RbTlBi2O4 (C2, No. 5)
functional: DFT (r2SCAN)
D_calc: 7.40 g/cm3
atomization energy per atom: 3.58 eV/atom

BiMnO3 (Cc, No. 9)
functional: r²SCAN+U+rVV10
D_calc: 8.47 g/cm3
total DOS at the Fermi energy: 0.082 per eV per atom
experiment: BiMnO3 (perovskite): density 8.43 g/cm³ (from unit-cell volume)

LiMnO2 (C2)
functional: DFT (r2SCAN)
D_calc: 4.42 g/cm3
ΔE vs. competing phases: 49 meV per atom
atomization energy per atom: 4.77 eV/atom
total DOS at the Fermi energy: 0.11 per eV per atom
experiment: LiMnO2 (orthorhombic, Pmmn): density 4.2 g/cm³

NaSr2O (Cmme)
functional: DFT (r2SCAN)
D_calc: 2.33 g/cm3
ΔE vs. competing phases: 52 meV per atom
atomization energy per atom: 3.32 eV/atom
total DOS at the Fermi energy: 0.45 per eV per atom